{"compound": "ZnMgS₂(010)", "space_group": "Pnma, #62", "system": "7.3 Å thick layer", "method": "r²SCAN+D3(BJ)-ATM", "remark": "doubtful: the cells may differ in a second way, such as a distortion that only some of them made, so their differences needn't come from the stated change", "calculated bandgap [eV]": 3.42}